Calculated properties

Hf3CN2 in P-3m1 was studied in DFT-LDA, where its density of states within about 0.4 eV of the Fermi energy equals 0.264 states/eV per atom. Ga2AlIn3P4As2 in Cm was studied in GGA-PBEsol, where its harmonic mean of the directional hole effective masses equals 0.140 m_0, its G_Hill equals 37.01 GPa, its aggregate Young's modulus Y (VRH) equals 94.47 GPa, its highest zone-center phonon frequency of the computed cell equals 417.7 cm⁻¹, its mixing enthalpy with respect to Cm GaAl2P2As and Cm GaIn2P2As equals 5.757 meV atom⁻¹ and its νH equals 0.276. Within GGA-PBEsol, the (11-20) surface of Ga3Al2As4Sb in R3m (6.1 Å film) is found to have an electron affinity χ of 4.94 eV. The neutral Zr vacancy (VZr) in ordered Hf0.5Zr0.5N in P-6m2 (36-atom cell, μi = μi(pure element)) was studied in GGA-PBE, where its ΔEf equals 3.72 eV.